Q: What does optB88-vdW give for a (100)-oriented K5HBr4 surface in I4/mmm, No. 139 (9.2-Å-thick slab) (remark: doubtful: it includes the strain energy of another functional's geometry)?
A: The surface energy is 0.4 J/m².

Task: estimate the PET-OMat-S (machine-learned potential) result for a (11-20)-oriented MnFe2Ni surface in P-6m2, No. 187 (3.7-Å-thick slab).
Answer: surface energy 2.5 J/m²